surface step Ru(CH$_2$CHCHCH$_2$)* + O* → Ru(CH$_2$CHCHCH)* + OH* on the (10$\bar{1}$5) face of ruthenium by rev-vdW-DF2 → C-H bond length in the transition state (breaking bond) 1.51 Å, d(H–O) at the transition state for the incipient bond 1.30 Å, modulus of the imaginary harmonic frequency of the transition structure on a rigid slab 1638 cm⁻¹, Bader charge on the adsorbate in the transition state (net) -0.88 e, ZPE correction to the forward barrier -0.13 eV